DFT results

r2SCAN meta-GGA gives Sc5HfRu6 in Immm, No. 71 a C11 of 243 GPa, a C12 of 96.1 GPa, a C13 of 143 GPa, a C22 of 291 GPa, a C23 of 95.0 GPa and a C33 of 244 GPa.

r2SCAN+rVV10 gives C40H24N6O8Zn2 in P-1, No. 2 an in-plane electron effective mass of 6.4 mₑ, a m*_DOS (electrons) of 5.6 mₑ, an effective density of states at the conduction band edge at 300 K of 3.3e+20 cm⁻³, an energy separation between the two lowest conduction bands of 0.00 eV, a hole eff. mass of 4.2 mₑ and a m_h* (∥ layers) of 7.0 mₑ.

r2SCAN meta-GGA predicts that Li7Nb8O24 in P1, No. 1 has a Bader partial charge averaged over Li sites of 0.91 e, a Bader partial charge averaged over Nb sites of 2.88 e and a Bader partial charge averaged over O sites of -1.22 e.

r2SCAN meta-GGA predicts that Y3ScIn12 in P4/mmm, No. 123 has a principal component of the electric field gradient at the scandium site of -0.57 ×10²¹ V/m², an EFG asymmetry parameter η at the Sc site of 0.00, a magnitude of C_Q(Sc) of 3.01 MHz and a highest pure quadrupole resonance frequency of scandium of 0.644 MHz.

r2SCAN+rVV10 predicts that CsTbCdCl6 in P312, No. 149 has an energy offset between the first and second valence bands of 0.00 eV.

r2SCAN meta-GGA gives MgZnZrO4 in Imma a calculated band gap of 3.76 eV.

HSE06 hybrid DFT gives BiGaRuO6 in P42nm a calculated band gap of 1.08 eV.

r2SCAN meta-GGA predicts that NiCu3 in Pmmm, No. 47 has a C11 of 278 GPa, a C12 of 165 GPa, a C13 of 97.2 GPa, a C22 of 220 GPa, a C23 of 159 GPa and a C33 of 281 GPa.